DFT results

- low-density a-InGaZnO4 model with ρ = 5.53 g·cm⁻³, Zn atom (bonded to 4 O; 3.01 Å from the defect) at interstitial H (charge -1; as H on metal; nearest metals Zn at 1.7 Å, Zn at 1.9 Å, Zn at 2.1 Å, Ga at 2.7 Å and Zn at 2.7 Å): HSE06 on r2SCAN geometries (remark: such values missed their lab check; a learned potential made the glass; usually not the lowest form at this charge) quadrupole coupling C_Q of ⁶⁷Zn 30.3 MHz
- In-Ga-Zn oxide (amorphous, 1:1:2 metal atomic ratio), Zn atom (bonded to 4 O; to 5 O without the defect; 2.27 Å from the defect) at an O vacancy holding one H (charge +1; as H on metal; the missing O was bonded to 1 In and 3 Zn; nearest metals Zn at 1.8 Å, In at 2.1 Å, Zn at 2.3 Å, Zn at 2.5 Å and Zn at 3.6 Å): HSE06 on r2SCAN geometries (remark: such values missed their lab check; a learned potential made the glass) quadrupole coupling C_Q of ⁶⁷Zn 23.5 MHz
- In-Ga-Zn oxide (amorphous, 1:1:4 metal atomic ratio), Zn atom (bonded to 4 O; 3.98 Å from the defect) at an O vacancy holding one H (charge -1; as H on metal; the missing O was bonded to 1 In and 2 Zn; nearest metals Zn at 1.9 Å, Zn at 1.9 Å, In at 2.5 Å, Zn at 3.0 Å and Ga at 3.1 Å): LAK on r2SCAN geometries (remark: such values missed their lab check; a learned potential made the glass; metals trap two of the electrons, and in HSE06 such forms are almost never as stable as charge +1; includes a lasting rearrangement of the glass) quadrupole coupling C_Q of ⁶⁷Zn -34.8 MHz